Simulation summary

At the r²SCAN level, an In atom (bonded to 6 O; 3.52 Å from the defect) at an O vacancy holding two H (charge 0; as two H on metals; the missing O was bonded to 2 In, 1 Ga and 1 Zn; nearest metals In at 2.1 Å, Zn at 2.2 Å, Ga at 2.3 Å, In at 2.6 Å and Zn at 3.0 Å) in amorphous InGaZnO4 (remark: not checked against measurements; a learned potential made the glass; with the core hole its sign may differ) shows an initial-state In 1s binding energy relative to the average for indium in the defect-free film of 0.09 eV and a change in the atom's initial-state In 1s binding energy on introducing the defect of 0.11 eV.